K3CoO3 (#176)
functional: r2SCAN+U
magnetic moment per atom: 0.6 μB per atom